Simulation summary

r²SCAN predicts that Gd2ZrO5 in Cmcm has a mean Bader charge on gadolinium atoms of 2.14 e, a mean Bader charge on zirconium atoms of 2.66 e and a mean Bader charge on oxygen atoms of -1.39 e.
r²SCAN predicts that KBe2F5 in C2 has a K 3p orbital occupancy per atom of 6.0, a mean energy of the filled potassium 3p states measured from the valence band edge of -8.89 eV, a F 2p orbital occupancy per atom of 5.6 and a mean energy of the filled fluorine 2p states measured from the valence band edge of -1.74 eV.
r²SCAN+rVV10 gives Ba8P5H in I-4 a ⟨V_Bader⟩(Ba) of 29.4 Å3, a ⟨V_Bader⟩(P) of 39.5 Å3 and a ⟨V_Bader⟩(H) of 22.2 Å3.
r²SCAN + SOC predicts that CsTl2AgBr4 in Cmcm has a SOC-induced valence-band spin splitting of 0.00 meV, a coefficient α of the SOC-induced valence-band spin splitting of 0.00 eV Å, a spin-orbit-induced spin splitting in the conduction band of 0.00 meV and a k-linear conduction-band spin-splitting coefficient of 0.00 eV Å.
r²SCAN+rVV10 predicts that Y5Si2Bi2 in Cmce has an absorptive part of the interband relative permittivity at 0.5 eV of 27, an absorptive part of the interband relative permittivity at 0.75 eV of 17, an absorptive part of the interband relative permittivity at 1 eV of 19, an absorptive part of the interband relative permittivity at 1.25 eV of 14, an absorptive part of the interband relative permittivity at 1.5 eV of 16 and an absorptive part of the interband relative permittivity at 2 eV of 16.
r²SCAN predicts that Ti2Nb3Al4 in C2/m has an average interband dielectric loss factor ε″ over the 800–2500 nm band of 46.
HSE predicts that TlF4 in C2/m has a calculated VBM–CBM gap of 4.37 eV.
r²SCAN gives ScRuPtGa in F-43m a Ga 4s orbital occupancy per atom of 1.2, an occupied Ga 4s band center relative to the Fermi level of -7.65 eV, a Ga 4p orbital occupancy per atom of 2.3 and an occupied Ga 4p band center relative to the Fermi level of -4.08 eV.
r²SCAN+rVV10 gives AlPSe4 in I222 an electron effective mass m* of 0.74 m_e.
r²SCAN predicts that LaCu8Al4 in I4/mmm has a NN Cu–Al separation of 2.51 Å, a smallest copper–copper separation d_min of 2.51 Å and a NN La–Cu separation of 3.06 Å.
r²SCAN gives MgPt4Zn8 in I4/mmm a ⟨V_Bader⟩(Mg) of 7.1 Å3, a ⟨V_Bader⟩(Pt) of 21.4 Å3 and a ⟨V_Bader⟩(Zn) of 13.9 Å3.
r²SCAN+rVV10 shifted to the HSE06 gap predicts that ordered Rb0.5K0.5ZnSb in P-3m1 has a calculated offset of the absorption onset above the band gap of 0.02 eV, a direct absorption edge (α = 10 μm⁻¹) of 1.60 eV, an α at 589 nm (direct transitions only) of 11 per μm and an ideal solar cell efficiency η (thickness L = 0.5 μm, direct absorption) of 32.7 %.
r²SCAN gives Pt3Al in Pm-3m a ħω_p (intraband, unscreened) of 4.75 eV, a lowest volume plasmon energy E_p of 18.88 eV, a solar absorptivity of the opaque material of 41 %, a fraction of daylight transmitted by a 10-nm-thick film of 11 % and an average interband dielectric loss factor ε″ over the 800–2500 nm band of 20.
r²SCAN predicts that Ca3Rh2Pt2Ge4 in Immm has a DOS at the Fermi level of 0.38 per eV per atom.
r²SCAN+rVV10 gives K3Ta2S11 in C2/c an E_form of -1.00 eV/atom.
r²SCAN gives La3Cu4Ga2 in C2/m an optical reflectivity R at 450 nm of 48 %, an optical reflectivity R at 550 nm of 55 %, an optical reflectivity R at 633 nm of 60 % and an optical reflectivity R at 650 nm of 61 %.